crystal	space group	theory	remark	result
KInS	Pnma	SCAN+rVV10	-	density of states within about 0.4 eV of the Fermi level 0.186 states/eV per atom
VCrIr<sub>3</sub>Ni<sub>3</sub>	P-6m2	PBEsol	doubtful: two programs disagree under PBEsol	net moment 0.1 μB/atom